Simulation summary

Calculations on O4 Ru1 Ta1 (I4₁md) with r2SCAN+rVV10 yield a V/N of 11 Å^3/atom.